DFT results

BeZnSi₂P₄ [I4̄], substitutional gallium on the zinc site, 1 in every 4 substituted / GGA-PBEsol / energy of substitution: 0.61 eV
Ti₂Pd₉Ge [P4/mmm], substitutional gold on the palladium site (site 3 of 4), 1 in every 36 substituted / PET-MAD-S 1.6 (machine-learned potential) / energy of substitution: 0.44 eV
double perovskite Ba₂ScSbO₆, substitutional tin on the antimony site, 1 in every 4 substituted / MACE-MPA-0 (machine-learned potential) / energy of substitution: 0.91 eV
D019 WIr₃ [P6₃/mmc], substitutional yttrium on the tungsten site, 1 in every 6 substituted / PET-OMAD-S (machine-learned potential) / energy of substitution: -0.59 eV
Y₃Zr₃TaN₈ [R3̄m], substitutional hafnium on the zirconium site, 1 in every 12 substituted / SG4 (remark: doubtful: it includes the strain energy of another functional's geometry) / energy of substitution: -0.19 eV
Mg₂LaZnP₃ [P6₃/mmc], substitutional antimony on the phosphorus site (3-fold site), 1 in every 18 substituted / r2SCAN-L (remark: doubtful: it includes the strain energy of another functional's geometry) / energy of substitution: 1.00 eV
In₄Ga₂P₃Sb₃ [P1], substitutional aluminum on the indium site (site 2 of 2), 1 in every 8 substituted / HSE (remark: doubtful: it includes the strain energy of another functional's geometry) / energy of substitution: -0.33 eV
Pd₂B [Pnnm], substitutional gallium on the palladium site, 1 in every 16 substituted / PET-OMat-S (machine-learned potential) / energy of substitution: 1.41 eV
PbSe2 [I4/mcm], Ir substituting for Pb, 1 in 8 / SevenNet-l3i5 (machine-learned potential) / energy of substitution: 1.42 eV
MgCd₅S₆ [P3m1], substitutional arsenic on the sulfur site (site 2 of 6), 1 in every 18 substituted / PET-OMat-S (machine-learned potential) / energy of substitution: 2.01 eV
Pt2CuAl [P4/mmm], In substituting for Pt, 1 in 16 / GGA-PBEsol / energy of substitution: 1.65 eV
Ba₂MgAu₄Si₃ [P4̄m2], substitutional arsenic on the silicon site (4-fold site), 1 in every 12 substituted / rev-vdW-DF2 (remark: doubtful: it includes the strain energy of another functional's geometry) / energy of substitution: -0.58 eV
PdP₃ [Im3̄], substitutional boron on the phosphorus site, 1 in every 24 substituted / r2SCAN+rVV10 / energy of substitution: 1.14 eV
ordered GeS₁.₅Se₀.₅ [Cm], substitutional arsenic on the selenium site, 1 in every 6 substituted / r²SCAN (remark: doubtful: it includes the strain energy of another functional's geometry) / energy of substitution: 1.40 eV
Cd2SnSiAs4 [I-4], Ga substituting for Sn, 1 in 4 / SevenNet-l3i5 (machine-learned potential) / energy of substitution: -0.21 eV
Ge2Sb2SeTe4 [Cm], Cd substituting for Sb (next to 2 Se and 4 Te), 1 in 8 / r²SCAN / energy of substitution: -0.64 eV
Nb2MoCu [P4/mmm], Hf substituting for Mo, 1 in 8 / HSE / energy of substitution: 1.13 eV
La₂Ir₂Pt₂P₃ [I4̄m2], substitutional arsenic on the phosphorus site (5-fold site), 1 in every 12 substituted / GGA-PBEsol (remark: doubtful: it relaxed to a cell whose proportions differ from the given one's by over 8%) / energy of substitution: 0.72 eV
CdZn₅SSe₅ [P3m1], substitutional indium on the zinc site (site 1 of 5), 1 in every 15 substituted / HSE (remark: doubtful: it includes the strain energy of another functional's geometry) / energy of substitution: 1.71 eV
ZrRhZnIn [F-43m], Ta substituting for Zr, 1 in 8 / r2SCAN+SOC / energy of substitution: 1.11 eV
MnBi₂GeS₆ [R3], substitutional cadmium on the bismuth site (site 1 of 2), 1 in every 6 substituted / SevenNet-l3i5 (machine-learned potential) (remark: not the ground state) / energy of substitution: 0.06 eV
AuSb [Pnma], substitutional indium on the antimony site, 1 in every 16 substituted / HSE (remark: doubtful: it includes the strain energy of another functional's geometry) / energy of substitution: -0.45 eV
YPt₂Ge [Pnma], substitutional aluminum on the germanium site, 1 in every 8 substituted / GGA-PBEsol / energy of substitution: -0.50 eV
PbZrO₃ [Pbam], substitutional antimony on the lead site (8-fold site), 1 in every 8 substituted / LDA (remark: doubtful: it includes the strain energy of another functional's geometry) / energy of substitution: 1.91 eV
TaW3S5Se3 [P3m1], Sb substituting for W (site 1 of 3), 1 in 9 / LDA (remark: doubtful: it includes the strain energy of another functional's geometry) / energy of substitution: 4.74 eV
Zr₃Au₂Al [Fd3̄m], substitutional scandium on the zirconium site, 1 in every 12 substituted / SevenNet-0 (machine-learned potential) / energy of substitution: -0.33 eV
Ti4Pt3NiGe4 [Amm2], P substituting for Ge (next to 4 Pt), 1 in 8 / HSE (remark: doubtful: it includes the strain energy of another functional's geometry) / energy of substitution: 0.47 eV
MnFeZrSi2 [I-4m2], Mo substituting for Zr, 1 in 5 / TM (remark: doubtful: it includes the strain energy of another functional's geometry) / energy of substitution: 2.70 eV
TaNb6C3N4 [Cm], Cl substituting for N (site 4 of 4), 1 in 12 / SevenNet-0 (machine-learned potential) / energy of substitution: 1.98 eV
Ta₅VSn₂ [P4̄m2], substitutional hafnium on the vanadium site, 1 in every 4 substituted / r2SCAN+SOC / energy of substitution: -0.15 eV
SiC [P3m1], substitutional oxygen on the carbon site (site 1 of 5), 1 in every 35 substituted / r²SCAN / energy of substitution: 0.26 eV
HfNi₂Si₂ [I4/mmm], substitutional iron on the silicon site, 1 in every 10 substituted / r²SCAN / energy of substitution: 2.46 eV